DFT-r2SCAN gives La2Pt6SiB in I4mm a lanthanum electric field gradient (EFG) asymmetry parameter of 0.23 and a highest ν_NQR(La) of 1.66 MHz.
DFT-r2SCAN gives orthorhombic TaNbRhPt in Pmmm, #47 a rhodium electric field gradient (EFG) asymmetry parameter of 0.14, a principal component of the electric field gradient at the platinum site of -6.23 ×10²¹ V/m² and a platinum electric field gradient (EFG) asymmetry parameter of 0.08.
DFT-r2SCAN gives orthorhombic RhAu₅Zn₆ in Immm, #71 a rhodium electric field gradient (EFG) asymmetry parameter of 0.44.
DFT-r2SCAN gives tetragonal ScCoIrSi₂ in I-4m2, #119 a silicon electric field gradient (EFG) asymmetry parameter of 0.64.
DFT-r2SCAN predicts that Mo2RhIr5 in Amm2 has a rhodium electric field gradient (EFG) asymmetry parameter of 0.01.
DFT-r2SCAN gives monoclinic AgAuSn₂ in P2₁/m, #11 a silver electric field gradient (EFG) asymmetry parameter of 0.24, a principal component of the electric field gradient at the gold site of 5.52 ×10²¹ V/m², a gold electric field gradient (EFG) asymmetry parameter of 0.53, an unsigned quadrupole coupling constant (QCC) of Au of 73.1 MHz and a highest ν_NQR(Au) of 38.2 MHz.
DFT-r2SCAN gives monoclinic La₄InAl in C2/m, #12 an indium electric field gradient (EFG) asymmetry parameter of 0.11.
DFT-r2SCAN gives Pd2Ag6Au in P42/mnm a palladium electric field gradient (EFG) asymmetry parameter of 0.12, a principal component of the electric field gradient at the gold site of 7.25 ×10²¹ V/m² and a gold electric field gradient (EFG) asymmetry parameter of 0.10.
DFT-r2SCAN gives Pt2TiSi in Cmcm a silicon electric field gradient (EFG) asymmetry parameter of 0.31.
r2SCAN+rVV10 gives orthorhombic Hg₃Nb₂(SO₄)F₁₀ in Fdd2, #43 a sulfur electric field gradient (EFG) asymmetry parameter of 0.13.
r2SCAN+rVV10 predicts that orthorhombic Ag₂HgSnTe₂S₂ in Fmm2, #42 has a tin electric field gradient (EFG) asymmetry parameter of 0.34.
DFT-r2SCAN gives tetragonal La₂TaIr₄Ge₃ in P-4m2, #115 a lanthanum electric field gradient (EFG) asymmetry parameter of 0.09.
DFT-r2SCAN predicts that orthorhombic Ca₂AuGe₂Si in Fmmm, #69 has a silicon electric field gradient (EFG) asymmetry parameter of 0.14.
r2SCAN+rVV10 predicts that monoclinic AgSbTeSe in Cm, #8 has an antimony electric field gradient (EFG) asymmetry parameter of 0.05.
DFT-r2SCAN predicts that LaNiAuSi2 in I-4m2 has a silicon electric field gradient (EFG) asymmetry parameter of 0.95.
DFT-r2SCAN gives tetragonal Ti₄Fe₃Pt in P4/mmm, #123 a titanium electric field gradient (EFG) asymmetry parameter of 0.35, a highest ν_NQR(Ti) of 0.058 MHz, a principal component of the electric field gradient at the platinum site of 3.17 ×10²¹ V/m² and a platinum electric field gradient (EFG) asymmetry parameter of 0.00.
DFT-r2SCAN predicts that monoclinic Ca₈GaAl₂ in C2/m, #12 has a gallium electric field gradient (EFG) asymmetry parameter of 0.08.
DFT-r2SCAN gives SrLaAu4 in Immm a lanthanum electric field gradient (EFG) asymmetry parameter of 0.18.
DFT-r2SCAN gives orthorhombic Sr₂Pt₃Al₉ in Cmcm, #63 a strontium electric field gradient (EFG) asymmetry parameter of 0.34.
DFT-r2SCAN gives orthorhombic NbMoIrPt in Pmmm, #47 a niobium electric field gradient (EFG) asymmetry parameter of 0.19, a principal component of the electric field gradient at the molybdenum site of 2.30 ×10²¹ V/m² and a molybdenum electric field gradient (EFG) asymmetry parameter of 0.41.
DFT-r2SCAN predicts that monoclinic VAuGa in P2₁/m, #11 has a vanadium electric field gradient (EFG) asymmetry parameter of 0.32, a principal component of the electric field gradient at the gold site of -18.8 ×10²¹ V/m² and a gold electric field gradient (EFG) asymmetry parameter of 0.31.
DFT-r2SCAN gives orthorhombic Ba₂Pt₃Zn₅ in Ibam, #72 a barium electric field gradient (EFG) asymmetry parameter of 0.24.
DFT-r2SCAN predicts that Ti2Fe2RuIrAl2 in P-4m2 has an aluminum electric field gradient (EFG) asymmetry parameter of 0.16.
DFT-r2SCAN gives tetragonal Fe₄CoPt₃ in I4/mmm, #139 an iron electric field gradient (EFG) asymmetry parameter of 0.24.
DFT-r2SCAN gives tetragonal La₂Pt₄CuSb₃ in P-4m2, #115 a lanthanum electric field gradient (EFG) asymmetry parameter of 0.21.
DFT-r2SCAN predicts that TiIrSi in P-62m has a titanium electric field gradient (EFG) asymmetry parameter of 0.19, a principal component of the electric field gradient at the iridium site of 3.73 ×10²¹ V/m² and an iridium electric field gradient (EFG) asymmetry parameter of 0.32.
DFT-r2SCAN gives TaMnIr2 in I4/mmm an iridium electric field gradient (EFG) asymmetry parameter of 0.10, an unsigned quadrupole coupling constant (QCC) of Ir of 145 MHz and a highest ν_NQR(Ir) of 72.5 MHz.
DFT-r2SCAN gives orthorhombic RuPt in Pmmn, #59 a ruthenium electric field gradient (EFG) asymmetry parameter of 0.57, a highest ν_NQR(Ru) of 1.40 MHz, a principal component of the electric field gradient at the platinum site of -2.40 ×10²¹ V/m² and a platinum electric field gradient (EFG) asymmetry parameter of 0.05.
DFT-r2SCAN gives tetragonal La₂MgIr₅B₂ in P4/mbm, #127 a boron electric field gradient (EFG) asymmetry parameter of 0.35.
r2SCAN+rVV10 predicts that triclinic C₁₅H₁₂AuNO₂ in P-1, #2 has a nitrogen electric field gradient (EFG) asymmetry parameter of 0.57, a principal component of the electric field gradient at the gold site of -92.7 ×10²¹ V/m² and a gold electric field gradient (EFG) asymmetry parameter of 0.11.
DFT-r2SCAN predicts that MoRhPt2 in Pmm2 has a molybdenum electric field gradient (EFG) asymmetry parameter of 0.64 and a rhodium electric field gradient (EFG) asymmetry parameter of 0.42.
DFT-r2SCAN gives orthorhombic CoNi₂Pt₆ in Fmmm, #69 a cobalt electric field gradient (EFG) asymmetry parameter of 0.11.